Calculated properties

crystal	symmetry	case	theory	result
Ni2Ti	Immm	-	DFT-PBEsol	mass per unit volume 7.647 g/cm3; nearest-neighbor distance averaged over all atoms 2.508 Å; unit-cell parameter a 2.843 Å; cell parameter along the b axis 3.230 Å; unit cell dimension c 7.815 Å; ⟨d⟩ from the Ti site to its 12 NNs 2.582 Å
ordered PbS0.25Te0.75	R-3m	R3m-ordered, unlike-pair fraction 12%	DFT-r2SCAN	mass per unit volume 7.907 g/cm3; nearest-neighbor distance averaged over all atoms 3.183 Å; unit-cell parameter a 4.522 Å; unit cell dimension c 88.47 Å
VSiO2	R-3m	-	DFT-PBEsol	mass per unit volume 4.845 g/cm3; nearest-neighbor distance averaged over all atoms 1.850 Å; unit-cell parameter a 2.677 Å; unit cell dimension c 18.39 Å; ⟨d⟩ from the Si site to its 2 NNs 1.801 Å
Mg2CuCdO4	Pmm2	-	r2SCAN+rVV10	mass per unit volume 5.043 g/cm3; nearest-neighbor distance averaged over all atoms 2.007 Å; unit-cell parameter a 5.470 Å; cell parameter along the b axis 5.476 Å; unit cell dimension c 3.172 Å; ⟨d⟩ from the Cu site to its 4 NNs 1.933 Å